DFT results

* tetragonal ZnGeSi₂N₄ (space group I-4, No. 82), uniaxial strain ε = -3% along [001]: MACE-MPA-0 (machine-learned potential) strain energy Es 2.881 meV per atom, σ (uniaxial, tension positive) -2.609 GPa
* trigonal intermetallic Fe₂Mn (space group P-3m1, No. 164): DFT-PBEsol (remark: not the ground state) density of states within about 0.2 eV of the Fermi energy 1.493 states/eV per atom, ⟨vF⟩ 3.096 10⁵ m/s, spin polarisation of the electronic states near the Fermi level -10.86 %, largest local spin magnetic moment μ_spin 0.837 μ_B
* AgScO2 (space group P63/mmc): DFT-PBEsol (remark: without LO-TO splitting) top zone-centre optical mode 671 cm⁻¹
* GaAl2As3 (space group Imm2), at 3 GPa: DFT-PBEsol lowest q = 0 optical phonon frequency ν_opt (minus sign if imaginary) 77.90 cm⁻¹, orientationally averaged electronic relative permittivity εr,∞ 10.39, orientationally averaged refractive index in the long-wavelength limit 3.224
* trigonal copper indium gallium oxide (Cu₂InGaO₄) (space group P-3m1, No. 164), uniaxial strain ε = -2.4% along [1-100]: DFT-PBEsol a-axis length 3.089 Å, lattice parameter c 11.59 Å, mass density 6.408 g/cc, average nearest-neighbor distance ⟨dNN⟩ 1.893 Å, shortest center-to-vertex distance in the O coordination polyhedron 1.833 Å, maximum distance from O to its first-shell neighbors 2.056 Å
* rhombohedral indium gallium aluminum oxide (InGa₂AlO₆) (space group R3, No. 146): HSE06@PBE computed VBM–CBM gap 4.4 eV
* trigonal Cu₂ClBr (space group P3m1, No. 156), (0001) biaxial strain, ε = +0.8%: PET-MAD-S 1.6 (machine-learned potential) mean atomic volume 21 A^3/atom
* trigonal indium aluminum gallium phosphide (In₃AlGa₂P₆) (space group P31m, No. 157): DFT-PBEsol bulk modulus K 74 GPa